Calculated properties

ZnY8Te4Se3 [R-3m, #166] by r2SCAN meta-GGA → cell length a 8.407 angstrom, lattice parameter c 21.11 angstrom
SnGaAg2Ba [P4/nmm, #129] by HSE06 hybrid DFT → calculated E_gap 0.0 eV
LaCaS2, slab model of the (110) surface, approximately 12 Å thick, {100} in cubic notation, with lead replacing the outermost calcium by r2SCAN meta-GGA → E_vac − E_F 2.0 eV
Ga4Zr8CN3 [P-3m1, #164], point defect Ga_Zr^0 (site 3 of 4), 48-atom supercell, referenced to the pure elements by DFT-LDA (remark: doubtful: it includes the strain energy of another functional's geometry) → formation enthalpy 3.1 eV
Sn3Ge4C [R3m] by revTPSS → formation enthalpy 0.3 eV/atom
BaLi2SiTe4 [I-42m, #121] by SOGGA → electron effective mass m* 0.33 m₀
Hf4S4SeTe3 [P3m1], La substituting for Hf (next to 3 S and 3 Se), 1 in 12 by r2SCAN+SOC → density of states within about 0.4 eV of the Fermi energy 0.200 states/eV per atom
Be3N2, slab model of the (10-10) surface, thickness ≈ 7 Å, Zn substituted for the outermost Be by HISS → calculated direct gap E_g,dir 3.046 eV